Formula & Space group & System & Theory & Strain-induced change in total energy [meV/atom] & Mean in-plane normal stress in the tension-positive convention [GPa] \\
\hline
CdHgZn2S4 & Cm & -2.4% biaxial strain in the (010) plane & Stillinger-Weber (force field) & 11.86 & -3.619 \\